Task: estimate the PBEsol result for CdZnGe4O10 (Amm2) (remark: doubtful).
Answer: hole eff. mass (directional harmonic avg.) 1.372 m_0